Simulation summary

r2SCAN meta-GGA predicts that a Ga atom (bonded to 5 O; 3.99 Å from the defect) at interstitial H (charge +1; as a hydroxyl; nearest metals Ga at 2.3 Å, Zn at 2.5 Å, Ga at 2.5 Å, Ga at 2.5 Å and Zn at 2.8 Å) in amorphous In-Ga-Zn oxide (In:Ga:Zn = 1:4:1) (remark: such values missed their lab check; a learned potential made the glass) has a ⁷¹Ga QCC (C_Q) of -16.9 MHz and a ηQ of 0.74.
rev-vdW-DF2 gives Cu(111) with adsorbed CH₂NC a shortest C–Cu bond length between adsorbate and surface of 1.96 angstrom, a maximum C–N bond distance in the adsorbate of 1.28 angstrom and a carbon–hydrogen bond length in the adsorbate of 1.09 angstrom.
RPBE//rev-vdW-DF2 predicts that the surface reaction Al(CH₂CHCH₂)Cl_ads → Al(CH₂CHCH₂)_ads + Cl_ads on CoAl(110), Al/Co termination has an activation energy from the adsorbed reactant of 0.51 eV.
r2SCAN meta-GGA predicts that Cu on the W site at the (114)[11̄0] symmetric tilt grain boundary in C11b WSi₂ (most stable site, one solute atom per 0.82 nm²) has a minimum Cu-Si distance from the solute of 2.40 angstrom, a minimum Cu-W distance from the solute of 2.96 angstrom, a Bader charge on the Cu solute atom of -0.14 e and a Voronoi volume of the Cu solute of 13.9 Å³.
r2SCAN meta-GGA predicts that an interstitial In atom in Si-rich hydrogenated amorphous silicon nitride (a-SiN:H) containing 13 at.% H (charge +3, mean over cells' lowest sites) (remark: this method missed its lab check; the glass is a bond-switching model) has a minimum interatomic distance to In of 2.42 angstrom.
ωB97M-V//ωB97X-D3(BJ) predicts that the gas-phase dissociative electron attachment e⁻ + SbCl2 → SbCl⁻ + Cl (remark: not checked against measurements) has a thermodynamic threshold (T = 0 K) of 1.67 eV.
optB86b-vdW on r²SCAN geometries gives a Li-for-Ta substitution in trigonal NTa₂ (space group P3̄1m, No. 162) (remark: not checked against measurements) a solution energy of Li relative to bulk Li and bulk Ta of 0.96 eV.
DFT (PBEsol) predicts that wurtzite GaN with Ca on 8.33% of the cation sites and Hf on 8.33% of the cation sites ((0001) film at +2% biaxial strain, one quasi-random Ga40Ca4Hf4N48 cell) (remark: not checked against measurements) has an electromechanical coupling coefficient k_t² of 6.9 %.
ωB97M(2)//PBE0-D3(BJ) gives the gas-phase reaction Ti(SiH3)(NMe2)3 → Ti(SiH3)(NMe2)2 + NMe2 (remark: not checked against measurements) an enthalpy of bond dissociation at 298 K of 372.0 kJ/mol.
rev-vdW-DF2 predicts that an adlayer of NH on Si-terminated Mo5Si3(110) (1.01 nm² cell) (remark: not checked against measurements) has an adlayer formation energy per adsorbate at 1.0/nm², with gaseous NH₃ and H₂ as reference states of -0.91 eV, an adlayer formation energy per adsorbate at 4.0/nm², with gaseous NH₃ and H₂ as reference states of -0.73 eV, an adlayer formation energy per adsorbate at 6.0/nm², with gaseous NH₃ and H₂ as reference states of -0.64 eV, an adlayer formation energy per adsorbate at 8.0/nm², with gaseous NH₃ and H₂ as reference states of -0.60 eV and an adlayer formation energy per adsorbate at 9.9/nm², with gaseous NH₃ and H₂ as reference states of -0.51 eV.
DFT (PBEsol) gives vacancy-assisted diffusion of substitutional As on Si sites in MnP-type NiSi (space group Pnma, No. 62) (path: the lowest for long-range travel along one line) (remark: not checked against measurements) a minimum eigenvalue of ΔPij = Pij(saddle) − ⟨Pij(ground state)⟩, averaged over orientations, P being the elastic dipole tensor (positive for expansion) of 1.4 eV, a middle eigenvalue of ΔP = P_saddle − ⟨P_ground state⟩, with ⟨ ⟩ the average over orientations (positive for lattice expansion) of 5.5 eV and a largest eigenvalue of ΔPij = Pij(saddle) − ⟨Pij(ground state)⟩ averaged over orientations (positive for lattice expansion) of 9.8 eV.
HSE06 hybrid DFT predicts that Ti on Si's site in β-Si3N4 (space group P63/m) (net spin 0 μB at charge 0 and 1 μB at charge -1) (remark: such energies were too low in their lab check) has a vertical emission energy for radiative capture of an electron by the defect in charge state 0 of 1.42 eV, an E_abs for electron photoemission to the conduction band from q = -1 (vertical) of 2.96 eV, a vertical PL energy, valence band hole captured by the defect at q = -1 of 2.80 eV and a vertical optical transition energy for hole ionization at q = 0 of 4.34 eV.